Computed values

At the RPBE+D3 level, AlBN2 [P-4m2] (+1% biaxial strain in the (110) plane) shows a hole mass (harmonic mean over directions) of 0.712 m_e.

According to vdW-DF2, MgZnSi2N4 [Pc] (+2.4% uniaxial strain along [010]) has a hole mass (harmonic mean over directions) of 1.191 m_e.

According to r2SCAN meta-GGA, Cd2SSe [Cm] (+1.5% shear strain between [100] and [010]) has a hole mass (harmonic mean over directions) of 0.344 m_e, an energy relative to the unstrained cell of 0.273 meV/atom and a shear stress of 0.212 GPa.

According to WC, BiSbAs2O10 [P-1] (+2% biaxial strain in the (100) plane, other dimensions held) (remark: doubtful) has a hole mass (harmonic mean over directions) of 2.932 m_e.

According to DFT-LDA, MgGeO3 ilmenite has a hole mass (harmonic mean over directions) of 2.016 m_e.

According to DFT (PBEsol), HfTi2O6 [P-3m1] (lattice parameters set to HfZr2O6 values) has a hole mass (harmonic mean over directions) of 0.659 m_e.

At the AM05 level, Ag2PbGeTe4 [Ama2] (ε_biax = -0.8% in the (001) plane) (remark: doubtful) shows a hole mass (harmonic mean over directions) of 0.176 m_e.

At the DFT (PBE) level, PbHgS2 [P3m1] shows a hole mass (harmonic mean over directions) of 0.727 m_e.